DFT-r2SCAN run on CdZn2BiSb in P-3m1 finished: cell length a = 4.361 angstrom, lattice constant c = 15.22 angstrom, mass per unit volume = 7.605 g/cm³, nearest-neighbor distance averaged over all atoms = 2.811 angstrom, smallest first-neighbour distance of cadmium = 3.093 angstrom, maximum first-shell bond length around cadmium = 3.132 angstrom
DFT-r2SCAN run on CaBeNH in P3m1 finished: incompressibility = 88 GPa
PET-OMat-S (machine-learned potential) run on rhombohedral C3TaW2Zr in R3m finished: incompressibility = 256 GPa
DFT-r2SCAN run on cubic F6MgMn in Fm-3m, FM configuration finished: max. atomic spin moment m_s = 2.402 μ_B
r2SCAN+D3(BJ) run on BaPbF6 in R-3 finished: computed smallest valence-to-conduction band gap at the same k-point = 3.703 eV
DFT-HSE06 run on normal spinel magnesium orthostannate in Fd-3m finished: average electron effective mass = 0.31 m0
PET-OMAD-S (machine-learned potential) run on ZnSnGePAs in P1, -1% biaxial strain in the (001) plane finished: V/N = 21.2 A^3/atom
PET-OMat-S (machine-learned potential) run on orthorhombic Ge2HfRu4Si2Zr2 in Immm finished: lowest zone-centre optic mode frequency (negative when imaginary) = 74.23 cm^-1
DFT-r2SCAN run on tetragonal Hf5Zn3 in P4/mmm, ε_biax = -2% in the (001) plane finished: electronic DOS in a window of about ±0.2 eV centered on the Fermi energy = 0.565 states/eV per atom, ⟨σ_∥⟩ (tension positive) = -2.075 GPa
DFT-r2SCAN run on hexagonal N3NbTa2 in P-6, ε_biax = +0.75% in the (0001) plane finished: cell length a = 5.254 angstrom, lattice constant c = 2.904 angstrom, mass per unit volume = 11.88 g/cm³, nearest-neighbor distance averaged over all atoms = 2.090 angstrom, smallest first-neighbour distance of nitrogen = 2.046 angstrom, maximum first-shell bond length around nitrogen = 2.190 angstrom
PET-MAD-S 1.6 (machine-learned potential) run on tetragonal AuFSeSr in P4/nmm (remark: without LO-TO splitting) finished: ω_max(Γ) = 281 cm^-1
N12 run on cubic F6HfMn in Fm-3m, UUDD spin arrangement finished: max. atomic spin moment m_s = 4.568 μ_B, ΔE vs. the calculation with initially parallel spins = -0.822 meV per Mn atom